{"formula": "CuAgAl₂Se₄", "sg": "I4̄", "case": "+2% biaxial strain in the (001) plane", "xc": "MACE-MPA-0+D3(BJ) (machine-learned potential)", "total energy per atom referenced to zero strain [meV per atom]": 2.769, "mean in-plane stress (negative in compression) [GPa]": 0.949}
{"formula": "BaCaTi₂O₆", "sg": "P4/mmm", "case": "-0.8% uniaxial strain along [110]", "xc": "rigid-ion Morse (force field)", "cell volume per atom [Å³/atom]": 12}